single Al adatom on Si(100)-(2×1), with one OH and one H on each dimer, and every OH on the same side of the row; r2SCAN+rVV10 (remark: the adatom is only metastable, as it can react with the surface; may depend on the cell and k-mesh); nearest-neighbor O distance at the lowest-energy site 2.01 Å; elevation above the unadsorbed surface's outermost atom at the energetically lowest site -0.80 Å; q_Bader at the most stable adsorption site 1.05 e; unsigned Hirshfeld spin moment of the adatom in its ground-state adsorption site 0.00 μ_B
single Si adatom on uncoated RuO2(110); rev-vdW-DF2; shortest distance to an O atom at the transition state of the lowest-barrier hop 1.63 Å; height above the topmost atom of the clean surface at the saddle point of the lowest-barrier hop 0.68 Å; Bader charge at the saddle point for the most favorable hop 1.42 e; magnitude of the adatom's Hirshfeld spin moment at the transition state of the lowest-barrier hop 0.00 μ_B